N2 on unpassivated, bare Mo(110), molecularly adsorbed at 0.89 per nm² by RPBE => shortest bond from adsorbate N to surface Mo 2.09 Å